First-principles data

We ran MACE-MPA-0 (machine-learned potential) on AlCu2Mg2 in #71 and found that its bulk modulus B is 69 GPa.
When InScAlN3 in #10 is calculated with PBEsol, the bulk modulus B is 209 GPa.
We ran PBEsol on Al2PtSr in #166 and found that its bulk modulus B is 66 GPa.
We ran PBEsol on Al2In3PAs4 in #160 and found that its bulk modulus B is 64 GPa.